Computed values

| crystal | space group | method | electron band mass [m0] |
|---|---|---|---|
| B₂AlN₃ | Imm2, no. 44 | GGA-PBEsol | 0.40 |
| ordered InGa₀.₅Al₀.₅Se₃ | Cm, no. 8 | GGA-PBE | 0.15 |